Calculated properties

We ran DFT (LDA) on magnesium aluminium oxide [R3m] ([112̄0] axis strained uniaxially by -3.6%) and found that its computed minimum vertical band gap is 4.742 eV. We ran r²SCAN+D3(BJ) on C₂N₄O₄S₃ [C2/c] (at 1.5 GPa) and found that its computed minimum vertical band gap is 1.812 eV. When Cs4Au2PAs [Amm2] is calculated with hybrid DFT (HSE06), the computed minimum vertical band gap is 1.519 eV, the isotropic shear modulus μ (Hill approximation) is 5.09 GPa, the VRH Young's modulus is 13.86 GPa, the ν_H is 0.361, the v_L (polycrystal) is 2.001 km s⁻¹ and the v_t (polycrystal) is 0.934 km s⁻¹. When AgNbWO₆ [P4̄2₁m] is calculated with GW (G0W0@r²SCAN), the computed minimum vertical band gap is 3.779 eV and the median optical transition energy is 7.811 eV. We ran GW (G0W0@PBE) on MoSTe [P6₃mc] and found that its computed minimum vertical band gap is 1.759 eV. When silver sesquioxide [Fdd2] (+1% (100) biaxial strain) is calculated with GW (G0W0@HSE06), the computed minimum vertical band gap is 1.978 eV. When HfOI₂ [R3m] (at 1 GPa) is calculated with PBE0, the computed minimum vertical band gap is 2.491 eV and the median optical transition energy is 6.772 eV. When Bi5SbS4Te5 [P3m1] (+2% biaxial strain in the (0001) plane) is calculated with r²SCAN0, the computed minimum vertical band gap is 1.379 eV. We ran optB88-vdW on KBaHgBi [F4̄3m] and found that its computed minimum vertical band gap is 0.965 eV. We ran GW (G0W0@HSE06) on Hf₃Br₂Cl₄ [P3m1] and found that its computed minimum vertical band gap is 2.423 eV. When ordered Cd₀.₂₅Zn₀.₇₅Se₀.₁₂₅S₀.₁₂₅Te₀.₇₅ [Cm] is calculated with evGW0@r²SCAN, the computed minimum vertical band gap is 1.914 eV. When ordered In₀.₈₇₅Ga₀.₁₂₅Se₀.₅S₀.₅ [P3m1] (+3% (0001) biaxial strain) is calculated with rev-vdW-DF2, the computed minimum vertical band gap is 0.218 eV.